Calculated properties

Crystal  Case  Functional  Remark  Energy relative to bulk rutile (P42/mnm) [meV per cation]
free-standing TiO2 in the rutile structure (P42/mnm, (110) slab, thickness = 3 cation layers)  bare surfaces  r2SCAN on r2SCAN+rVV10 geometries  not checked against measurements; these methods wrongly put other TiO2 phases below rutile  378.2